4H-SnS2
functional: r²SCAN+rVV10
shear modulus: 23 GPa
Young's modulus: 57 GPa